Computed values

diffusion of the N self-interstitial along the Σ11 (113)[1-10] symmetric tilt grain boundary in rock-salt TiN | RPBE (remark: not checked against measurements) | E_segr vs the same defect in bulk TiN (<0 = bound) -4.67 eV